Simulation summary

An O atom (bonded to 2 Ga and 2 Zn at 1.89 to 2.17 Å) in amorphous In-Ga-Zn oxide (In:Ga:Zn = 1:3:6) (defect-free, quenched sample 2) was studied in r2SCAN (remark: such values missed their lab check; a learned potential made the glass), where its nuclear quadrupole coupling constant C_Q of ¹⁷O equals -2.50 MHz and its EFG asymmetry parameter η equals 0.74.